Task: estimate the DFT (LDA) result for the (001) surface of rock-salt ZrN [Fm-3m] (13.7 Å film).
Answer: average DOS within approximately ±0.2 eV of the Fermi level 0.308 states/eV per atom

Q: What does DFT-PBE give for the (11-20) hexagonal CrNbC2 surface [P-6m2] (8.7 Å film) (remark: doubtful)?
A: The average DOS within approximately ±0.2 eV of the Fermi level is 0.754 states/eV per atom.

Task: estimate the DFT-PBE result for the (110) tetragonal CoPtPdNi surface [P4mm] (7.5 Å film).
Answer: average DOS within approximately ±0.2 eV of the Fermi level 1.317 states/eV per atom, spin polarization near EF -63.47 % and largest on-site spin moment 2.068 Bohr magnetons

Task: estimate the WC result for the (11-20) rhombohedral CSi3 surface [R3m] (6.7 Å film).
Answer: average DOS within approximately ±0.2 eV of the Fermi level 0.334 states/eV per atom

Q: What does DFT (LDA) give for a (001) film of Fe (about 10 Å thick, with Ru for the outermost Fe)?
A: The average DOS within approximately ±0.2 eV of the Fermi level is 1.096 states/eV per atom, the spin polarization near EF is 23.56 % and the largest on-site spin moment is 2.493 Bohr magnetons.

Q: What does AM05 give for a film with its surfaces parallel to the (10-10) planes of Fe2Ni (about 10 Å thick ({211} on the underlying cubic axes), with Ru for the outermost Fe)?
A: The average DOS within approximately ±0.2 eV of the Fermi level is 1.365 states/eV per atom, the spin polarization near EF is -22.14 % and the largest on-site spin moment is 2.560 Bohr magnetons.

Q: What does WC give for zinc blende FeN?
A: The average DOS within approximately ±0.2 eV of the Fermi level is 0.665 states/eV per atom and the mean carrier speed at the Fermi energy is 3.599 10⁵ m/s.

Task: estimate the DFT-PBEsol result for hexagonal HfWN2 [P-6m2].
Answer: average DOS within approximately ±0.2 eV of the Fermi level 0.392 states/eV per atom and mean carrier speed at the Fermi energy 6.236 10⁵ m/s

Task: estimate the DFT-PBE result for the (100) orthorhombic Ni2CuSn surface [Ama2] (6.4 Å film).
Answer: average DOS within approximately ±0.2 eV of the Fermi level 0.673 states/eV per atom

Task: estimate the DFT (LDA) result for a free-standing 2D crystal of trigonal HfSeTe [P3m1] (2 layers).
Answer: average DOS within approximately ±0.2 eV of the Fermi level 0.212 states/eV per atom

Task: estimate the DFT-PBE result for monoclinic PdNiSi2 [P21].
Answer: average DOS within approximately ±0.2 eV of the Fermi level 0.299 states/eV per atom

Task: estimate the PW91 result for monoclinic Ti2WSi6 [C2/m].
Answer: average DOS within approximately ±0.2 eV of the Fermi level 0.395 states/eV per atom

Q: What does DFT (LDA) give for the (001) surface of Co2Al5 [C2/m] (17.8 Å film)?
A: The average DOS within approximately ±0.2 eV of the Fermi level is 0.479 states/eV per atom.

Task: estimate the DFT-PBE result for the (110) cubic NiCuAl surface [F-43m] (7.9 Å film).
Answer: average DOS within approximately ±0.2 eV of the Fermi level 0.555 states/eV per atom

Q: What does DFT-PBEsol give for the (110) cubic RuTi surface [Pm-3m] (12.8 Å film)?
A: The average DOS within approximately ±0.2 eV of the Fermi level is 0.606 states/eV per atom.

Task: estimate the DFT-PBEsol result for the (101) tetragonal PdPb2 surface [I4/mcm] (6.8 Å film) (remark: doubtful).
Answer: average DOS within approximately ±0.2 eV of the Fermi level 0.704 states/eV per atom

Q: What does DFT (LDA) give for the (11-20) hexagonal BaSi2 surface [P6/mmm] (8.2 Å film)?
A: The average DOS within approximately ±0.2 eV of the Fermi level is 0.305 states/eV per atom.

Task: estimate the DFT-PBEsol result for osbornite (TiN).
Answer: average DOS within approximately ±0.2 eV of the Fermi level 0.419 states/eV per atom and mean carrier speed at the Fermi energy 7.123 10⁵ m/s

Task: estimate the DFT-PBEsol result for the (111) L12 Pd3Fe surface (6.6 Å film) (remark: doubtful).
Answer: average DOS within approximately ±0.2 eV of the Fermi level 1.038 states/eV per atom and spin polarization near EF -33.98 %

Task: estimate the DFT-r2SCAN result for tetragonal In5P3Bi2 [I-4m2] (remark: doubtful).
Answer: average DOS within approximately ±0.2 eV of the Fermi level 0.018 states/eV per atom

Task: estimate the MS2 result for hexagonal NbP [P-6m2].
Answer: average DOS within approximately ±0.2 eV of the Fermi level 0.235 states/eV per atom and mean carrier speed at the Fermi energy 3.369 10⁵ m/s

Task: estimate the DFT-PBEsol result for the (0001) alpha-Ti surface (4.6 Å film).
Answer: average DOS within approximately ±0.2 eV of the Fermi level 2.072 states/eV per atom

Task: estimate the DFT-PBEsol result for the (111) antifluorite Rh2P surface (12.7 Å film).
Answer: average DOS within approximately ±0.2 eV of the Fermi level 0.461 states/eV per atom

Q: What does DFT-PBEsol give for the (10-10) hexagonal CaGa2 surface [P63/mmc] (11.5 Å film) (remark: doubtful: the cells may differ in a second way, such as a distortion that only some of them made, so their differences needn't come from the stated change)?
A: The average DOS within approximately ±0.2 eV of the Fermi level is 0.636 states/eV per atom.

Task: estimate the DFT-PBEsol result for NbW2 [I4/mmm].
Answer: average DOS within approximately ±0.2 eV of the Fermi level 0.407 states/eV per atom and mean carrier speed at the Fermi energy 7.873 10⁵ m/s

Task: estimate the DFT-PBE result for C40 TaGe2.
Answer: average DOS within approximately ±0.2 eV of the Fermi level 0.371 states/eV per atom

Task: estimate the DFT-PBE result for the (100) surface of Si5C2Ge3 [I-4m2] (5.4 Å film).
Answer: average DOS within approximately ±0.2 eV of the Fermi level 0.403 states/eV per atom

Q: What does DFT-PBEsol give for tetragonal ZrSnTe [P4/nmm] (remark: doubtful)?
A: The average DOS within approximately ±0.2 eV of the Fermi level is 0.210 states/eV per atom.

Task: estimate the DFT-PBE result for the (001) surface of AuGa [Pnma] (9.5 Å film).
Answer: average DOS within approximately ±0.2 eV of the Fermi level 0.365 states/eV per atom

Task: estimate the PBE+D3(BJ) result for a free-standing 2D crystal of orthorhombic ordered HfAsBr0.5I0.5 [Pmm2] (2 layers).
Answer: average DOS within approximately ±0.2 eV of the Fermi level 0.092 states/eV per atom

Task: estimate the DFT-PBEsol result for the (010) orthorhombic ordered TaW0.5Mo0.5Si4 surface [Cmm2] (8.0 Å film).
Answer: average DOS within approximately ±0.2 eV of the Fermi level 0.500 states/eV per atom

Q: What does DFT-PBEsol give for hcp Lu?
A: The average DOS within approximately ±0.2 eV of the Fermi level is 1.733 states/eV per atom and the mean carrier speed at the Fermi energy is 2.960 10⁵ m/s.